Calculations on CaRuO3 (calcium ruthenium trioxide) in Pnma, No. 62 with r2SCAN yield a density ρ of 5.54 g/cm³, an E_hull (compound itself excluded from the hull) of -30 meV per atom, an atomisation energy per atom of 5.46 eV/atom and a N(EF) of 0.37 per eV per atom. Calculations on the (101) surface plane of ZrTiIr in Imma, No. 74 with r2SCAN yield a surface energy σ of 2.36 J/m^2.